* CdZn3S3Se (P3m1): GGA-PBEsol formation energy -0.71 eV per atom
* D019 Ti3Sn (P63/mmc): r²SCAN volume 17.9 Å³ per atom
* boron antimonide (BSb), sheet, biaxially strained in plane by +2%: r²SCAN (remark: without LO-TO splitting) highest zone-center phonon frequency 668 cm⁻¹
* Ga4AlAs5 (gallium aluminum arsenide) (I-4m2): MACE-MPA-0+D3(BJ) (machine-learned potential) volume 22.8 Å³ per atom